Computed values

- Ir substituting for one Si atom at a depth of 0.5 Å in Si/Ti-terminated C54-TiSi₂(131), lattice parameters a < b < c, Ir moves off the lattice site on relaxation: rev-vdW-DF2 (remark: metastable, as a structure with a displaced host atom lies lower) Δz of Ir from the topmost clean-surface atoms (positive outward) -0.50 angstrom, off-site displacement of Ir 1.47 angstrom, shortest d(Ir–Si) 2.33 angstrom, shortest d(Ir–Ti) 2.52 angstrom, net charge on iridium (Bader partitioning) -1.80 e, maximum host-atom displacement 1.02 angstrom
- gas-phase silyl group transfer between ScBr₃ and Si₂Cl₆ producing Sc(SiCl₃)Br₂ and SiBrCl₃: r2SCAN-D4//ωB97X-D3(BJ) (remark: not checked against measurements; an atom bridges the metal and another atom in the product) enthalpy of reaction at 298 K 67.4 kJ/mol
- wurtzite-type ZnO with calcium substituted on 25% of the cation sites, (0001) film with εxx = εyy = -1% in the film plane, one Zn₃₆Ca₁₂O₄₈ SQS supercell, all dipoles reversed together via the layered hexagonal structure: r2SCAN+rVV10 cell volume per cation at the saddle point 21.82 Å3, c/a ratio in the transition-state geometry 1.356, computed Eg (at the transition state) 2.04 eV
- beta-Ga₂O₃ [C2/m, monoclinic], (S_O–S_O) defect complex, charge +1, spin 1/2, on the O site with 3 Ga at a mean 1.91 Å and the O site with 3 Ga at a mean 1.91 Å, about Ci symmetry, nucleus: O with 4 Ga at 1.87 to 2.12 Å, 2.88 Å from the atom with the most spin, mean of 2 alike: r2SCAN on HSE06 geometries (remark: this charge is never the stable one; in a test radical the isotropic part was over 25% off the all-electron value) isotropic ¹⁷O HFCC -10.6 MHz, A_dip(¹⁷O) (A∥ = A_iso + 2A_dip) -2.82 MHz
- a-In–Ga–Zn–O with cation ratio In:Ga:Zn = 2:1:3, O atom (bonded to 3 In and 1 Zn; 2.60 Å from the defect) at an O vacancy holding one H (charge -1; as H on metal; the missing O was bonded to 2 In and 2 Zn; nearest metals Zn at 1.5 Å, In at 1.7 Å, Zn at 2.1 Å, In at 2.5 Å and In at 3.5 Å): r²SCAN (remark: not checked against measurements; a learned potential made the glass; it may ionize in a larger cell; metals trap two of the electrons, and in HSE06 such forms are almost never as stable as charge +1; without the cell's charged background, about 0.2 eV higher per unit of positive charge; with the core hole its sign may differ) initial-state ΔBE(O 1s) vs. the O mean in the defect-free film -0.45 eV, initial-state ΔBE(O 1s) vs. the same atom without the defect -0.07 eV
- NbSi₂ [P6₂22, hexagonal], P bound to the Nb vacancy, 4 Nb and 9 Si around the P atom, Si of the host moved out of lattice position: r²SCAN shortest P-Nb interatomic distance 2.55 angstrom, shortest P-Si interatomic distance 2.59 angstrom, distance from P to the nearest ideal Si lattice site (vacant) 0.12 angstrom, separation between the phosphorus atom and the closest vacant niobium lattice site 2.6 angstrom
- rutile GeO₂ [P4₂/mnm, tetragonal], Ru_Ge defect, net spin moment: 3 μB for charge +1, 2 μB for charge 0: r²SCAN (remark: such barriers missed their lab check, and real ones can be far lower) electron capture barrier Eb (classical, CCD, initial charge state q = +1) 0.87 eV, ΔEb for e⁻ capture (Marcus), initial charge state +1 0.91 eV, classical h⁺ capture barrier (CCD curve crossing, q_initial = 0) 0.04 eV, Marcus barrier height for hole trapping at the defect with charge 0 0.04 eV
- a-In–Ga–Zn–O with cation ratio In:Ga:Zn = 2:3:1, O atom (bonded to 1 In and 2 Ga; 3.63 Å from the defect) at interstitial H (charge +1; as a hydroxyl; nearest metals Ga at 2.4 Å, Ga at 2.5 Å, Ga at 3.2 Å, Ga at 3.2 Å and In at 3.5 Å): HSE06 on r2SCAN geometries (remark: such values missed their lab check; a learned potential made the glass; includes a lasting rearrangement of the glass) ¹⁷O quadrupolar coupling constant C_Q 5.46 MHz
- dissociation of adsorbed N₂O into adsorbed N₂ and O on Pt(111): optB88-vdW//rev-vdW-DF2 (remark: the same calculation in rev-vdW-DF2 missed its lab check) transition-state energy relative to the adsorbed reactant 0.39 eV, ETS relative to the gas-phase reactant 0.17 eV
- amorphous In-Zn-O with In:Zn = 1:3, In atom (bonded to 6 O; 3.13 Å from the defect) at an O vacancy holding one H (charge -1; as H on metal; the missing O was bonded to 1 In and 3 Zn; nearest metals In at 1.5 Å, Zn at 1.8 Å, Zn at 1.9 Å, Zn at 2.2 Å and In at 3.3 Å): r²SCAN (remark: such values missed their lab check, which had only other elements; a learned potential made the glass; it may ionize in a larger cell; metals trap two of the electrons, and in HSE06 such forms are almost never as stable as charge +1) indium-115 quadrupolar coupling C_Q 150 MHz, ηQ 0.72
- Ta4N5 [I4/m], F migration by the interstitial mechanism, on the way F takes a site of N and pushes that atom out, in the fastest direction, along [001], under 1 bar of F2, as if the solution stayed dilute and no compound formed: RPBE + harmonic transition-state theory on rescaled r2SCAN geometries and vibrations (remark: not checked against measurements; one hop wasn't confirmed by a DFT saddle, so a barrier may be higher) log10 P (permeability in atoms/m/s, T = 100 °C) -27.1, log10 P (permeability in atoms/m/s, T = 400 °C) -6.9, log10 P (permeability in atoms/m/s, T = 800 °C) 2.6
- a free-standing (100) film of 6 cation layers cut from polar orthorhombic (Pca21) HfO2, polar axis c, 1×2 cell, bare, doped with 1 Si for Hf per 51 Å² cell, dopants in the second cation layer: LDA on r2SCAN+rVV10 geometries (remark: the same calculation in r2SCAN+rVV10 missed its lab check; the doped film is only metastable; includes the doped film's leaving its phase with the dopants in the middle) segregation energy, E(Si at this site) − E(Si at slab center) 0.250 eV per Si
- AlBr₂(ads) → AlBr(ads) + Br(ads) on Al-terminated D023-ZrAl₃(110): rev-vdW-DF2 (remark: this method missed its lab check) transition-state energy relative to the adsorbed reactant 0.23 eV
- H₂O₂ on Co(0001): r2SCAN+rVV10//rev-vdW-DF2 (remark: the same calculation in rev-vdW-DF2 missed its lab check on binding energies; some starts fell apart, so it may be short-lived) free energy of adsorption with harmonic vibrational contributions at 200 °C and 10 Pa 0.41 eV, free energy of adsorption with harmonic vibrational contributions at 300 °C and 10 Pa 0.63 eV, free energy of adsorption with harmonic vibrational contributions at 400 °C and 10 Pa 0.85 eV
- free-standing (111) slab of polar orthorhombic (Pca21) ZrO₂ with 6 cation layers, polar axis c, with 1 × (OH⁻ added on the positive face and H⁺ added on the negative face), doped with 1 Al for Zr and 1 interstitial H per 46 Å² cell, dopants in the outermost cation layer at the polarization's positive face: r2SCAN+rVV10 (remark: this method missed its lab check) energy change on moving Al from the slab center to the given site (negative if downhill) -1.231 eV per Al
- glassy CaMgSi₂O₆, reaction Ca-O + NH3 → Ca-NH2 + H-O of one molecule with one Ca-O bond, a single representative Ca–O bond, 2.36 Å, whose attacked Ca has 6 O nearest neighbours and whose leaving O has 1 Si, 1 Mg and 1 Ca at angles of 104° and 129° to it: transition-state theory on r2SCAN+rVV10 (remark: not checked against measurements; a learned potential made the glass; other bonds change too; the search is unsure in glasses with a metal; includes the molecule's move from another atom, where it may react more easily; the attacked bond doesn't fully break; no tunnelling or back reaction) common logarithm of the rate constant in s⁻¹ at T = 400 °C, given a molecule neighboring the bond -4.6, common logarithm of the rate constant in s⁻¹ at T = 900 °C, given a molecule neighboring the bond 2.9
- reaction 2 HfCp2Cl2(g) + 1/2 H2(g) + 2 SiH4(g) → HfSi2(s) + HfCl4(g) + 17/2 C2H2(g) + 3 CH4(g): optB88-vdW//rev-vdW-DF2 (remark: this method missed its lab check, putting depositions too far uphill) E_elec(products) − E_elec(reactants) 17.02 eV, Gibbs free energy of reaction at 200 °C and 1 bar partial pressure of each gas 10.24 eV, Gibbs free energy of reaction at 300 °C and 1 bar partial pressure of each gas 8.89 eV, Gibbs free energy of reaction at 400 °C and 1 bar partial pressure of each gas 7.53 eV
- ZnO with dual cation substitution by Na (4.17%) and Al (4.17%) in the layered-hexagonal (h-BN-type) phase, layers held planar, σ = 0, single SQS configuration, Zn₄₄Na₂Al₂O₄₈: r²SCAN (remark: not checked against measurements) a-axis length 3.425 angstrom, lattice parameter c 4.447 angstrom
- thermal ALD growth of Rh on the Rh(100) surface by alternating (η5-C5H5)Rh(η4-C4H6) and O₂ pulses, doses: 10 Pa for 2 s then 100 Pa for 10 s, with 5 s purges: a mean-field microkinetic model on optB88-vdW//rev-vdW-DF2 (worse than guessing on published processes) (remark: this model missed its lab check; the precursor already loosens a ligand as it lands; the model has no sink for the precursor's carbon, so any that stays limits growth; saturation is unsure, as dense layers rebuild the surface; self-limited growth) net per-cycle Rh growth at 200 °C 2.8 atoms/nm², net per-cycle Rh growth at 300 °C 2.3 atoms/nm², net per-cycle Rh growth at 400 °C 2.0 atoms/nm²
- baddeleyite (ZrO₂), W_Zr defect, charge +1, spin 1/2, about C1 symmetry, nucleus: Zr with 7 O at 2.05 to 2.27 Å, 3.44 Å from the atom with the most spin: HSE06 (remark: hardly checked against measurements for such a metal; the isotropic part is numerically unsure by about 3 MHz; the isotropic part lacks core polarization) ⁹¹Zr isotropic hyperfine coupling constant -16.6 MHz
- GeH(OH)₂-GeH₃ germanium cluster model with its Ge-Ge bond oxidized by H₂O₂ and F⁻ in aqueous solution, 3 extra waters included explicitly, relative to the preassociated etchant at 1 M, multistep oxidation path: ωB97M-V/C-PCM//B3LYP-D4 (remark: this method missed its lab check; the change with temperature is unreliable; ωB97M-V's barriers for Ge and SiGe are far above those from measured etch rates) log10(k_Eyring/s⁻¹) per bond at 80 °C with 1 mol/L pre-associated etchant -5.4
- N₂H₄* → NH₂NH* + H* on Ru(0001) with 1.3 2,4-dimethylpentadienyl ligands per nm² preadsorbed, 1.59 nm² cell, dmpd: 2,4-dimethylpentadienyl: harmonic transition-state theory on rev-vdW-DF2 (remark: this method missed its lab check on clean surfaces' barriers) log₁₀ of the forward rate constant kf (s⁻¹) at 200 °C 7.1, log₁₀ of the forward rate constant kf (s⁻¹) at 300 °C 8.2, log₁₀ of the forward rate constant kf (s⁻¹) at 400 °C 9.1, log10 of the site-normalized backward rate constant in s⁻¹ at unit coverages, 300 °C 1.2
- surface-fluorinated monoclinic HfO₂(-111) (F coverage: 18.3 atoms/nm²), reaction Hf* + 4 F* + 2 NMe3(g) → Hf vacancy + HfF4(NMe3)2(g) at a top Hf atom (originally bonded to 6 F; already out on the surface, 6.3 Å from its lattice site), rebuilt surface, 1.31 nm² simulation cell: RPBE//r2SCAN+rVV10 (remark: not checked against measurements; the surface has many rebuilt forms, and lower ones may exist; the surface is metastable, as it has a lower form) net reaction energy per atom removed 0.05 eV
- atomic I adsorbed on Ir(111) precovered with 1.9 hfac per nm², 1.61 nm² cell, hfac: hexafluoroacetylacetonate: r2SCAN+rVV10//rev-vdW-DF2 (remark: the same calculation in rev-vdW-DF2 missed its lab check on clean surfaces) surface binding energy of the adsorbate, Eb (negative if bound) -3.29 eV
- gaseous Ni(allyl)(hfac), name: (allyl)(hexafluoroacetylacetonato)nickel: ωB97M-V without VV10//ωB97X-D3(BJ) (remark: not checked against measurements) electronic contribution to the mean static polarizability 20.1 Å3
- O-vacancy defect near the HfO₂(100) (orthorhombic)/Al₂O₃ (amorphous) interface, orthorhombic HfO₂, 2.8 Å from interface 2, Hf CN = 4: HSE06 (remark: one site in one model; this method missed its lab check) Fermi level above the amorphous Al₂O₃ VBM at which charge states -1 and -2 have equal formation energy 5.06 eV, Ec − E(-1/-2), amorphous Al₂O₃ 0.38 eV
- a shorted capacitor of tetragonal (P4mm) PbTiO3 (001) between SrO-ended SrRuO3(001) electrodes, 17 cation planes thick, ending in TiO2, cubic perovskite SrRuO3 strained to fit the film, abrupt single-domain model, with Nb in place of all the outermost cations at its top interface, polarized away from the top interface, reached by spontaneous reversal from the opposite polarity, at the interface that the polarization points away from: r2SCAN+rVV10 (remark: not checked against measurements; the film reconstructed here) interlayer spacing between the last cation layer of the film and the first electrode layer 2.11 angstrom, buckling of the first electrode layer 0.16 angstrom, electrode Bader charge (half nearest the interface) 0.09 e/nm², average Bader charge per O atom in the film's outermost O layer -1.28 e, maximum height of the film's O atoms above its outermost cation plane 0.15 angstrom
- one H2 molecule on free-standing monolayer 1H-MoS2 with two neighbouring S vacancies in the upper face: HSE06-D3(BJ) on r2SCAN+rVV10 geometries (remark: r2SCAN+rVV10 missed its lab check on the few such cases measured; the molecule can also react with the sheet) physisorption energy on the upper side, negative if bound -0.101 eV
- hydroxylated monoclinic HfO₂(-111) with 2.3 terminal and 2.3 bridging OH/nm², reaction O-H* + Cu(acac)2 → O-Cu(acac)* + Hacac (first ligand exchange), surface cell area 1.31 nm²: HSE06-D3(BJ)//r2SCAN+rVV10 (remark: not checked against measurements) pre-reaction adsorption energy, negative when bound -2.60 eV, ΔE_rxn from the separated reactants to the separated products -0.57 eV, energy of the separated products relative to the separated reactants, at the best site found -0.87 eV, pre-desorption reaction energy, from separated reactants to adsorbed products -1.50 eV, ΔE_des of the gaseous product 0.93 eV
- hydroxylated anatase TiO2(001), with 4.7 terminal OH per nm², reaction OH* + H2S → SH* + H2O (surface group's replacement), 1.28 nm² cell: transition-state theory on ωB97M-V//r2SCAN+rVV10 (remark: not checked against measurements; the products lie above the transition state) base-10 logarithm of the per-site rate (s⁻¹, per free site) of barrier crossing from the gas at 1 Torr and 100 °C -4.4, base-10 logarithm of the per-site rate (s⁻¹, per free site) of barrier crossing from the gas at 1 Torr and 200 °C -3.1, base-10 logarithm of the per-site rate (s⁻¹, per free site) of barrier crossing from the gas at 1 Torr and 300 °C -2.1, base-10 logarithm of the per-site rate (s⁻¹, per free site) of barrier crossing from the gas at 1 Torr and 400 °C -1.5, log10 of the rate constant in s⁻¹ from the adsorbed state at 100 °C 1.3, log10 of the rate constant in s⁻¹ from the adsorbed state at 200 °C 3.6
- the aqueous cleavage of the Ge-O bond of GeH(SiH3)2-OH (a cluster model of SiGe) by HF, 3 further explicit waters, etchant at 1 mol/L, associative path: ωB97M-V/C-PCM//B3LYP-D4 (remark: this method missed its lab check; no saddle was found, so a constrained structure stands in for it) ΔG‡(TS2) with respect to the separated reactants for Ge–O bond scission at 25 °C 17.6 kJ/mol
- clean AlN(10-10) slab, surface Al atom (bonded to 3 N, and to W of the adsorbate; 0.1 Å above the adsorbate-free surface's top heavy atom) beside reacted W(CO)6 (split into C6O5W (on Al and N) and O (on Al)), areal coverage of 1.08 per square nanometer: PBEsol ΔSCF on r2SCAN+rVV10 geometries (remark: its lab check passed, but had no case like this; other products may be lower) ΔBE(Al 2p3/2) vs. the substrate peak 1.09 eV